{"compound": "borophosphosilicate glass (BPSG) with 3 B and 2 P atoms per 14 Si atoms (Si28B6P4O75 cell)", "system": "reaction B-O + HBr → B-Br + H-O of one molecule with one B-O bond, 1.37 Å B–O bond, the one site taken for a low TS, attacked B neighbours 3 O, leaving O neighbours 1 B and 1 Si, 118° to the bond, IS with the molecule adjacent", "method": "r2SCAN+rVV10", "remark": "the glass is a bond-switching model", "q_Bader(attacked B) [e]": 2.41, "net Bader charge on the departing O [e]": -1.62, "net Bader charge on the reacting molecule's Br [e]": -0.13, "QTAIM charge of the transferred H atom [e]": 0.16}